Calculated properties

The band of the O-H stretch of OH bonded to Si (one mode per cell) at the reacting site after the step O-H* + O-MoCl4* → (O)2MoCl3* + HCl (earlier: MoCl5 binds at O-H and loses Cl as HCl) on SiO2 (amorphous, surface OH: 4.1 nm⁻²) (cell area 1.5 nm²) was studied in r2SCAN+rVV10 (remark: such values missed their lab check in r2SCAN+rVV10; one small patch, and a learned potential made the glass; the product may have lower forms), where its harmonic frequency equals 3820 cm^-1, its fundamental frequency in the Morse oscillator model equals 3634 cm^-1 and its harmonic wavenumber with deuterium substituted for hydrogen equals 2782 cm^-1. The band of the bend of OH bonded to two Hf (the 2nd highest in wavenumber of 4 such; one mode per cell) at the reacting site after the step O-H* + Hf(OMe)4 → O-Hf(OMe)3* + MeOH on hydroxylated monoclinic HfO2(-111), with 2.3 terminal OH and 2.3 bridging OH per nm² (1.3 nm² cell) was studied in rev-vdW-DF2 (remark: such values missed their lab check in r2SCAN+rVV10; the product may have lower forms), where its harmonic frequency equals 954 cm^-1. Within r2SCAN+rVV10, the band of the antisymmetric deformation of BH3 bonded to Si (2 modes per cell) at the reacting site after the step B2H6(g) → BH3* + BH3(g) (at an adatom and the nearest rest atom (bare Si and bare Si)) on clean Si(111)-2×2 with adatoms (cell area 1.5 nm²) (remark: the product may have lower forms) is found to have a mean harmonic wavenumber weighted by IR intensity of 1099 cm^-1 and a harmonic wavenumber with deuterium substituted for hydrogen of 798 cm^-1.